Calculated properties

| compound | space group | theory | result |
|---|---|---|---|
| Ba1 Ga12 O19 | P63mc, No. 186 | r2SCAN | C11 356 GPa; C12 167 GPa; C13 101 GPa; C33 265 GPa; C44 72.8 GPa |
| Au1 Ba1 Ge2 Si1 Sr1 | Fmmm, No. 69 | r2SCAN | C44 28.3 GPa; C55 56.3 GPa; C66 35.8 GPa |
| Ir2 Ta1 Ti1 Y1 | I-4m2, No. 119 | r2SCAN | C11 247 GPa; C12 126 GPa; C13 137 GPa; C33 247 GPa; C44 45.1 GPa; C66 66.4 GPa |
| C9H14Br2O2 | P-1, No. 2 | r2SCAN+rVV10 | C44 7.2 GPa; C55 9.5 GPa; C66 5.3 GPa; C14 -0.5 GPa; C15 -0.2 GPa; C16 1.5 GPa |
| Ba3 In1 S6 Sm1 | R-3c, No. 167 | r2SCAN+rVV10 | C11 91.7 GPa; C12 34.1 GPa; C13 29.5 GPa; C33 123 GPa; C44 28.5 GPa; C14 2.7 GPa |
| H2 In1 O14 Rb3 Si5 | Cc, No. 9 | r2SCAN | C44 23.0 GPa; C55 19.2 GPa; C66 45.8 GPa; C15 -1.1 GPa; C25 -7.0 GPa; C35 -16.2 GPa |
| Ni7 Pt5 | P2, No. 3 | r2SCAN | C46 -26.2 GPa |
| Ga1 Pd5 Sc2 | Pbam, No. 55 | r2SCAN | C11 205 GPa; C12 114 GPa; C13 126 GPa; C22 206 GPa; C23 142 GPa; C33 180 GPa |
| Ag3 Cs1 Er2 Te5 | Cmcm, No. 63 | r2SCAN+rVV10 | C44 20.1 GPa; C55 18.5 GPa; C66 18.2 GPa |
| Ba2 Cu1 In3 | Cm, No. 8 | r2SCAN | C44 25.2 GPa; C55 11.6 GPa; C66 15.6 GPa; C15 -7.8 GPa; C25 5.5 GPa; C35 -9.7 GPa |
| Cs3 S4 Ta1 | Pnma, No. 62 | r2SCAN+rVV10 | C11 32.6 GPa; C12 15.1 GPa; C13 11.0 GPa; C22 25.2 GPa; C23 14.2 GPa; C33 30.9 GPa |
| Cl7 Ga2 O1 Sb1 | P21/m, No. 11 | r2SCAN+rVV10 | C44 6.7 GPa; C55 6.8 GPa; C66 7.7 GPa; C15 0.0 GPa; C25 -2.4 GPa; C35 -5.1 GPa |
| Ta3Al2 | P4132 | r2SCAN | C11 344 GPa; C12 103 GPa; C44 100 GPa |
| F5 O7 V6 | P1, No. 1 | r2SCAN+U | C24 -24.9 GPa; C25 -5.2 GPa; C26 -6.2 GPa; C34 -19.6 GPa; C35 -10.1 GPa; C36 -8.9 GPa |
| Cr1 Se4 Zr2 | C2/m, No. 12 | r2SCAN | C11 95.7 GPa; C12 27.8 GPa; C13 32.7 GPa; C22 125 GPa; C23 39.2 GPa; C33 106 GPa |
| Mo3 Nb4 Ti1 | Pmmm, No. 47 | r2SCAN | C44 88.5 GPa; C55 57.1 GPa; C66 35.6 GPa |
| Au4 Sb1 Sn1 | P1, No. 1 | r2SCAN | C11 102 GPa; C12 87.4 GPa; C13 82.6 GPa; C22 129 GPa; C23 84.4 GPa; C33 101 GPa |
| HfMnC | P-62m | r2SCAN | C11 492 GPa; C12 183 GPa; C13 140 GPa; C33 532 GPa; C44 197 GPa |
| Bi2 In1 Pt2 | P21/m, No. 11 | r2SCAN | C44 29.9 GPa; C55 35.4 GPa; C66 6.4 GPa; C15 -5.6 GPa; C25 -5.5 GPa; C35 5.9 GPa |
| Co3 Ga2 V2 | R-3m, No. 166 | r2SCAN | C11 305 GPa; C12 104 GPa; C13 111 GPa; C33 278 GPa; C44 55.1 GPa; C14 1.8 GPa |
| Cd1 Cl2 | R-3m, No. 166 | r2SCAN+rVV10 | C11 60.0 GPa; C12 23.2 GPa; C13 12.3 GPa; C33 24.4 GPa; C44 7.3 GPa; C14 -1.8 GPa |
| O7 V3 | I4/mmm, No. 139 | r2SCAN+U | C11 218 GPa; C12 115 GPa; C13 137 GPa; C33 389 GPa; C44 68.1 GPa; C66 64.9 GPa |
| Ag3 Au2 La2 | C2/m, No. 12 | r2SCAN | C46 -3.7 GPa |
| Ag1 Cu1 Ga1 In1 Te4 | I-4, No. 82 | r2SCAN+rVV10 | C16 0.6 GPa |
| V5W3O20 | P1 | r2SCAN+U | C44 36.7 GPa; C55 57.9 GPa; C66 56.2 GPa; C14 -0.6 GPa; C15 -0.2 GPa; C16 -0.1 GPa |
| Al4 Cu3 Pd1 Y2 | P-4m2, No. 115 | r2SCAN | C11 154 GPa; C12 65.7 GPa; C13 88.8 GPa; C33 142 GPa; C44 52.3 GPa; C66 48.8 GPa |
| NaTiSi2O6 | P-1 | r2SCAN+U | C45 -0.9 GPa; C46 4.1 GPa; C56 -0.4 GPa |
| Y3Te2Se2 | C2/m | r2SCAN+rVV10 | C44 21.9 GPa; C55 38.6 GPa; C66 35.5 GPa; C15 -6.8 GPa; C25 -9.6 GPa; C35 21.8 GPa |
| Au1 Mg11 Y1 | C2/m, No. 12 | r2SCAN | C46 -0.5 GPa |
| Cu2 Ge1 K2 S4 | P2/c, No. 13 | r2SCAN | C11 55.0 GPa; C12 25.2 GPa; C13 24.0 GPa; C22 57.4 GPa; C23 34.0 GPa; C33 59.0 GPa |
| Ga4 Ir1 Mg1 | Pmma, No. 51 | r2SCAN | C44 34.6 GPa; C55 49.7 GPa; C66 47.7 GPa |
| Ca1 La1 Se4 Y2 | P2/m, No. 10 | r2SCAN+rVV10 | C46 27.1 GPa |